Computed values

Ga2S2Te (I41md) (+1.2% biaxial strain in the (001) plane) was studied in HSE06@PBE, where its computed direct gap Eg,dir equals 3.102 eV.
Within GW (G0W0 from PBE), alpha-AlLiO2 (at a pressure of 12 GPa) is found to have a computed direct gap Eg,dir of 9.938 eV.
Within GW (G0W0 from PBE), GeS2-II is found to have a computed direct gap Eg,dir of 3.893 eV.
GeS2Sn (Pmc21, #26) (keeping the PbGeS2 lattice) was studied in r²SCAN+rVV10, where its computed direct gap Eg,dir equals 1.423 eV.